{"formula": "amorphous-phase InGaZnO4", "case": "O atom (bonded to 3 In and 1 Zn; 2.78 Å from the defect) at an O vacancy holding one H (charge -1; as H on metal; the missing O was bonded to 3 In; nearest metals In at 1.9 Å, In at 2.0 Å, In at 2.2 Å, Zn at 3.0 Å and In at 3.1 Å)", "xc": "r2SCAN", "remark": "such values missed their lab check; a learned potential made the glass; it may ionize in a larger cell; metals trap two of the electrons, and in HSE06 such forms are almost never as stable as charge +1; the sign means little, as η is near 1", "quadrupole coupling C_Q of ¹⁷O [MHz]": -1.80, "field-gradient asymmetry η": 0.98}